Calculated properties

luzonite Ga3AlAs4 (P-43m), Bi on Al's site, an ordered alloy
functional: r2SCAN with HSE06 band edges
maximum stable charge state: 2 e
lowest stable charge state: 0.00 e

reaction Co(Me-amd)2* → Co(CH3NC(CH3)NCH2)(Me-amd)* + H* on Co/Si-terminated CoSi(100) precovered with 5.1 CH3 per nm², 1.56 nm² cell, Me-amd: N,N'-dimethylacetamidinate
functional: rev-vdW-DF2
remark: this method missed its lab check on clean surfaces' barriers
ETS − EIS, with the adsorbed reactant as initial state: 1.15 eV
energy of the activated complex relative to the reactant in the gas phase: -1.91 eV

ZrO2 in the polar orthorhombic Pca2_1 phase, epitaxially strained to the (011) plane of the polar phase at -2% biaxial strain, in its own lowest-energy orientation
functional: r2SCAN+rVV10
average Bader charge of Zr: 2.69 e
average Bader charge of O: -1.34 e

interstitial H in amorphous In-Hf-Zn oxide (In:Hf:Zn = 3:1:2), mean over O sites bonded to 1 In + 2 Hf + 1 Zn
functional: DFT (r2SCAN)
remark: a learned potential made the glass; not checked against measurements
ΔE_site relative to the average oxygen site (charge +1): 0.19 eV

zinc-blende ZnS(110), with one H2S for each top Zn, a third of them split into SH and H, band of the S-H stretch of weakly hydrogen-bonded SH2 bonded to Zn (the highest in wavenumber of 3 such; one mode per cell) at the reacting site before the step S-H* + SiMe3(NMe2) → S-SiMe3* + HNMe2, 1.2 nm² cell
functional: DFT-PBEsol
remark: not checked against measurements; rough, from few k-points
IIR per cell (in-plane, x + y): 820 km/mol

amorphous indium zinc oxide with an atomic In:Zn ratio of 2:1, O atom (bonded to 3 In and 1 Zn; 3.86 Å from the defect) at an O vacancy (charge +2; the missing O was bonded to 2 In and 2 Zn; nearest metals Zn at 2.0 Å, In at 2.2 Å, Zn at 2.3 Å, In at 2.4 Å and In at 3.6 Å)
functional: HSE06 on r2SCAN geometries
remark: such values missed their lab check; a learned potential made the glass; includes a lasting rearrangement of the glass
¹⁷O quadrupole coupling C_Q (eQV_zz/h): -3.50 MHz

rhombohedral LaAlO3, La-site Rh
functional: DD-RSH-CAM
shortest Rh–O bond length, q = +4: 1.74 angstrom
magnitude of the Rh displacement from its lattice site for defect charge +4: 0.92 angstrom
shortest Rh–O bond length, q = +3: 1.78 angstrom
magnitude of the Rh displacement from its lattice site for defect charge +3: 0.91 angstrom
shortest Rh–O bond length, q = +2: 1.77 angstrom
magnitude of the Rh displacement from its lattice site for defect charge +2: 0.91 angstrom

(2×2) phase of fcc-site O on Ir(111) at 1/4 ML coverage, Mo atom (bonded to 5 Cl, and to O of the surface) of intact adsorbed MoCl5, at a coverage of 0.98/nm²
functional: RPBE ΔSCF on r2SCAN+rVV10 geometries
remark: not checked against measurements; may be in another magnetic state; at best metastable, as a reacted form is lower; a bond of the surface opens; less sure for a transition metal in a compound
vacuum-referenced Mo 3d5/2 binding-energy shift from Mo bonded to 6 C in gas-phase molybdenum hexacarbonyl (using the adsorbate-free surface's work function): 0.17 eV

HBr-covered Si(100), 6.8 molecules/nm² adsorbed on the clean p(2×2) buckled-dimer reconstruction, periodic surface cell, 1.18 nm² in area
functional: r2SCAN+rVV10
remark: a rebuilt layer, which a real surface needn't reach; this method missed its lab check on level shifts
highest occupied state of the slab's upper half relative to the vacuum level: -5.95 eV
CBM of the slab's upper half vs. vacuum: -4.33 eV

gas-phase dissociative ionization e⁻ + AlCl(NMe2)2 → AlCl(NMe2) + NMe2⁺ (rearranged) + 2 e⁻
functional: CCSD(T)//ωB97X-D3(BJ)
remark: not checked against measurements
thermodynamic threshold (T = 0 K): 9.70 eV

hexagonal GaN, vacancy on the N sublattice neighboring Ga-site In, charge +2, spin 1/2, about Cs symmetry, nucleus: Ga with 4 N at 1.92 to 2.01 Å, 5.19 Å from the atom with the most spin
functional: DD-PBE0 on HSE06 geometries
e²qQ/h for ⁶⁹Ga: 19.6 MHz
atomic spin population (Voronoi partitioning): 0.004 electrons

RuAl (Pm-3m), adsorbed atomic Cl on the (110) surface, unreconstructed stepped (5 4 -1) slab, [1-11]-oriented steps, terraces 10.9 Å wide, one Cl adatom every 10.3 Å along the step, bound to 1 step-base, 1 terrace and 1 step-edge Ru atoms
functional: DFT-PBEsol
remark: not checked against measurements
relative energy ΔE with respect to the most favorable terrace site: -0.10 eV

heavily Zr-doped GaN (P6₃mc) at a doping level of 6.1×10²⁰ cm⁻³ (1.39% of Ga replaced), neutral dopants on a regular lattice, r2SCAN cell of the dopant-free crystal, SOC off
functional: TASK on r2SCAN geometries
remark: not checked against measurements
mean energy of the second-lowest Zr d level in the conduction band relative to the VBM: 5.24 eV
bottom of the second Zr d level from the bottom in the conduction band, referenced to the valence band maximum: 5.00 eV
E_top of the second-lowest Zr d conduction-band level − E_VBM: 5.47 eV
occupation of the second Zr d level from the bottom within the conduction band: 0.0 %
Zr weight of the second-lowest Zr d level in the CB: 35 %

interstitial Fe inside the layer in free-standing monolayer InSe
functional: rev-vdW-DF2
remark: the same atoms are lower as another defect; not checked against measurements
binding energy of the free neutral atom to the sheet (positive if bound): 2.79 eV

an O vacancy near the interface of amorphous ZrO2 on amorphous SiO2, 3.0 Å into the amorphous ZrO2 from interface 2, at a site bonded to 4 Zr
functional: hybrid DFT (HSE06)
remark: one site in one model; shallow levels aren't counted; a lower structure may be missing
stable charge state q at EF = EV (amorphous ZrO2): 2 e
defect charge state with the Fermi level at the conduction band edge of amorphous ZrO2: 0.00 e

CH3OH* dissociation into CH3* + OH* on the silicon-terminated (210) surface of HfSi (b < c < a setting)
functional: RPBE//rev-vdW-DF2
ETS − EIS, with the adsorbed reactant as initial state: 1.21 eV
energy of the activated complex relative to the reactant in the gas phase: 0.60 eV

Ge(110):H, neutral N atom on Ge's site, slab model with a 1.36 nm² lateral cell
functional: RPBE//r2SCAN+rVV10
remark: r2SCAN+rVV10 missed its lab check
surface segregation energy from the 6th atomic layer, negative if favorable: -1.32 eV
E_seg(6→2), negative = favourable: -0.25 eV
segregation energy from the sixth atomic layer to the third atomic layer, negative if favourable: -0.02 eV
energy change on moving the atom from the sixth to the fourth layer: -0.02 eV
segregation energy from the sixth atomic layer to the top atomic layer, with that site's H released to the gas as ½ H2 (negative if favourable): -1.58 eV

gaseous HfCl3(NHtBu), name: (tert-butylamido)trichlorohafnium
functional: G0W0@ωB97X-D3(BJ)//ωB97X-D3(BJ)
remark: not checked against measurements
ionization energy of occupied level 19, counted from the highest, degenerate levels grouped: 24.4 eV
ionization energy of occupied level 20, counted from the highest, degenerate levels grouped: 27.7 eV

TaC (Fm-3m), I at an interstitial site, I_C plus the kicked-out C atom, p_HI = p_H2 = 1 bar, competing compounds not considered
functional: r2SCAN+rVV10 on rescaled r2SCAN geometries
remark: not checked against measurements; the small cell strains the interstitial, raising its energy
log₁₀ ceq (dissolved I atoms per host atom, T = 100 °C): -196.5
log₁₀ ceq (dissolved I atoms per host atom, T = 400 °C): -111.2
log₁₀ ceq (dissolved I atoms per host atom, T = 800 °C): -71.6

gaseous Mg(EtCp)F, name: (ethylcyclopentadienyl)fluoromagnesium
functional: binary-encounter-Bethe (BEB) theory on G0W0 levels//ωB97X-D3(BJ)
remark: this method missed its lab check
maximum total electron-impact ionization cross section: 20.6 Å²

HfB2 (P6/mmm), Rh migration by the interstitial mechanism
functional: RPBE on r2SCAN geometries
remark: not checked against measurements
migration barrier within the (001) plane: 3.08 eV
upper limit on the migration energy for diffusion in all three dimensions: 3.52 eV
energy of the true interstitial relative to the lowest-energy configuration, in which it occupies a host site: 2.73 eV
diffusion barrier between interstitial sites, excluding paths that rest on a host atom's site: 0.35 eV

cyclo[CH(SiH)CHCHCHCH] adsorbate on the Si/Ti-terminated (131) surface of C54-phase TiSi2 (axis setting a < b < c)
functional: r2SCAN+rVV10//rev-vdW-DF2
remark: the same calculation in rev-vdW-DF2 missed its lab check; some starts fell apart, so it may be short-lived
formation energy w.r.t. SiH4(g) + CH4(g) + H2(g): 4.51 eV

amorphous indium gallium oxide with an atomic In:Ga ratio of 1:2, In atom (bonded to 6 O; to 5 O without the defect; 3.37 Å from the defect) at an O vacancy (charge +2; the missing O was bonded to 3 Ga; nearest metals Ga at 2.1 Å, Ga at 2.4 Å, Ga at 2.5 Å, In at 3.2 Å and Ga at 3.3 Å)
functional: HSE06 on r2SCAN geometries
remark: such values missed their lab check, which had only other elements; a learned potential made the glass
¹¹⁵In NQCC (C_Q): -121 MHz

the reaction Al(C2H5)3Cl* → Al(C2H5)2Cl* + C2H5* on Al-terminated D023-ZrAl3(110)
functional: harmonic transition-state theory on rev-vdW-DF2
remark: this method missed its lab check on barriers
200 °C forward rate constant, log10(k/s⁻¹): 7.9
300 °C forward rate constant, log10(k/s⁻¹): 8.8
400 °C forward rate constant, log10(k/s⁻¹): 9.5
300 °C reverse rate constant per site at unit coverages, log10(k/s⁻¹): 3.0

amorphous gallium zinc oxide with an atomic Ga:Zn ratio of 1:2, H atom (neighbours Ga at 1.68 Å (which has 3 O), Zn at 1.94 Å (3 O); nearest O at 2.84 and 2.88 Å) at an O vacancy holding one H (charge +1; as H on metal; the missing O was bonded to 1 Ga and 2 Zn; nearest metals Ga at 1.8 Å, Zn at 1.9 Å, Zn at 2.4 Å, Zn at 3.3 Å and Zn at 3.4 Å)
functional: DFT (r2SCAN)
remark: such values missed their lab check, which had only other elements; a learned potential made the glass
C_Q (e²qQ/h) of ²H: 0.068 MHz
ηQ: 0.03

non-crystalline Ta3N5, reaction Ta-N + CH3OH → Ta-OCH3 + H-N of one molecule with one Ta-N bond, for one 2.2 Å bond chosen as representative, with 6 N around the Ta under attack and 4 Ta around the leaving N, at 97°, 112° and 122° to the bond
functional: r2SCAN+rVV10
remark: this method missed its lab check on reaction energies; a learned potential made the glass; other bonds change too; the search is unsure in glasses with a metal; the molecule splits at another bond first
ΔG_rxn (25 °C, each gas at 1 bar): 4.56 eV
ΔG_rxn (400 °C, each gas at 1 bar): 5.36 eV
ΔG_rxn (900 °C, each gas at 1 bar): 6.39 eV

a parallel bilayer of Bi2SeTe2 in AbCaB CaBcA stacking, sites lettered from the bottom, anions in capitals
functional: optB86b-vdW
remark: not checked against measurements
computed bandgap energy: 0.6 eV

SnSSe-on-SnSe2 bilayer, with the SnSSe layer ordered Se-Sn-S upward, going from AbC AbC to AbC BcA stacking by sliding, stacking sequence read from the bottom up, capital letters denote anions, lattice-matched by strain
functional: rev-vdW-DF2
remark: not checked against measurements
lattice parameter: 3.797 angstrom
electrostatic potential step change (top − bottom, in vacuum): 1.7 mV
switchable 2D polarization (half the absolute change in out-of-plane dipole moment per unit area): 0.008 pC/m

gas-phase ligand exchange Rh(hfac)(CO)2 + BH3 → RhH(CO)2 + BH2OC(CF3)(CHC(CF3)(O)), hfac: hexafluoroacetylacetonate
functional: PBE0-D3(BJ)//ωB97X-D3(BJ)
remark: not checked against measurements; one step's saddle wasn't found in DFT
TS enthalpy at 298 K relative to separated reactants (singlet pathway, step 2 of 2): -40.9 kJ/mol

hexagonal wurtzite Al0.86B0.14N(0001) slab between the N-terminated (111) surfaces of two TaN electrodes shorted together, single-domain film of 8 cation layers, zigzag-chain ordering of the minority cation, NaCl-type TaN coherently strained to the film
functional: r2SCAN+rVV10
remark: not checked against measurements; an electrode reconstructed; an interface reacted
out-of-plane polarisation at the film centre normalised to the bulk value: 102 %

amorphous In-Ga-Zn-O (In:Ga:Zn = 2:1:1), O atom (bonded to 3 In and 1 Ga; 2.92 Å from the defect) at an O vacancy with one H 2.1 Å away (charge -1; as H on metal; the missing O was bonded to 2 In and 1 Ga; the metals nearest to the vacant site are Ga at 1.5 Å, In at 1.7 Å, In at 2.3 Å, Ga at 3.8 Å and In at 3.9 Å)
functional: LAK on r2SCAN geometries
remark: such values missed their lab check; a learned potential made the glass; metals trap two of the electrons, and in HSE06 such forms are almost never as stable as charge +1
¹⁷O quadrupole coupling C_Q (eQV_zz/h): 1.44 MHz

reaction H2O + Sc(OH)2(NHScF2(H2O))(H2O) → Sc(OH)2(NH2)(H2O) + ScF2(OH)(H2O) in water, 1 M undissociated species in pure water, implicit solvent only
functional: ωB97M-V/SMD//B3LYP-D4
remark: checked against only a few measurements
Gibbs free energy of reaction at 25 °C: -51.0 kJ/mol
electronic reaction energy: -22.0 kJ/mol